Simulation summary

GeC (germanium carbide), neutral v_Ge defect in a sheet, 32-atom cell, C-rich; DFT (LDA) (remark: doubtful: it includes the strain energy of another functional's geometry); E_form: 10.3 eV
PdZn, slab cut parallel to the (101) plane, about 9 Å thick, with Au for the outermost Zn; DFT-r2SCAN; workfunction: 5.2 eV
MoSeTe (P-6m2); DFT (LDA); computed max. energy gap near EF: 0.567 eV; computed HOMO-LUMO energy gap ΔEHL: 0.567 eV
Si4GeC3 (P-43m, No. 215), In_Si defect, 1 in 16; DFT-PBE; density of states N(E) averaged over approximately EF ± 0.4 eV: 0.169 states/eV per atom